Simulation summary

Mn(OH)(CO)2⁺ + CO + 2e⁻ channel in electron ionization of gas-phase Mn(OH)(CO)3; ωB97M-V//ωB97X-D3(BJ) (remark: not checked against measurements; far from the other functionals); thermochemical threshold E_th(0 K) 7.40 eV
gas-phase dissociative ionization e⁻ + Ru(MeCp)(NH2) → Ru(NH2)⁺ + MeCp + 2 e⁻; B2GP-PLYP-D3(BJ)//ωB97X-D3(BJ) (remark: not checked against measurements); thermochemical threshold E_th(0 K) 12.09 eV
AsO + F⁺ + 2e⁻ channel in the electron ionization of gas-phase AsOF; r²SCAN-D4//ωB97X-D3(BJ) (remark: not checked against measurements); thermochemical threshold E_th(0 K) 22.38 eV
gas-phase ion-pair formation e⁻ + TiCl3(NMe2) → TiCl2(NMe2)⁺ + Cl⁻ + e⁻; PBE0-D3(BJ)//ωB97X-D3(BJ) (remark: not checked against measurements); thermochemical threshold E_th(0 K) 8.16 eV
gas-phase dissociative electron attachment e⁻ + SnMe2(NH2)2 → SnMe(NH2)2 + CH3⁻; ωB97M-V//ωB97X-D3(BJ) (remark: not checked against measurements); thermochemical threshold E_th(0 K) 2.80 eV
CF3CHCF⁻ formation from gas-phase CF3CH=CHF by electron attachment with loss of a neutral hydrogen atom, parent molecule: (E)-1,3,3,3-tetrafluoropropene; ωB97M-V//ωB97X-D3(BJ) (remark: not checked against measurements); thermochemical threshold E_th(0 K) 2.41 eV
AsH3⁺ + WOF4 + 2e⁻ fragmentation channel of gas-phase WOF4(AsH3) under electron impact; r²SCAN-D4//ωB97X-D3(BJ) (remark: not checked against measurements); thermochemical threshold E_th(0 K) 10.05 eV
dissociative electron capture by gaseous C2F3I to give CF2CI⁻ and atomic fluorine, parent molecule: trifluoroiodoethylene; ωB97M-V//ωB97X-D3(BJ) (remark: not checked against measurements); thermochemical threshold E_th(0 K) 2.33 eV
dissociative electron capture by gaseous SF5Br to give SF5⁻ and atomic bromine; ωB97M-V//ωB97X-D3(BJ) (remark: not checked against measurements); thermochemical threshold E_th(0 K) -2.29 eV
gas-phase dissociative electron attachment e⁻ + BH(OEt) → BH + OEt⁻; CCSD(T)//ωB97X-D3(BJ) (remark: not checked against measurements); thermochemical threshold E_th(0 K) 3.34 eV
BCl3⁺ + AsH3 + 2e⁻ channel in electron ionization of gas-phase BCl3(AsH3); PBE0-D3(BJ)//ωB97X-D3(BJ) (remark: not checked against measurements); thermochemical threshold E_th(0 K) 11.29 eV
the gas-phase dissociative ionization e⁻ + Ni(CO)2(NH3) → Ni(CO)(NH3) + CO⁺ + 2 e⁻; r²SCAN-D4//ωB97X-D3(BJ) (remark: not checked against measurements); thermochemical threshold E_th(0 K) 15.39 eV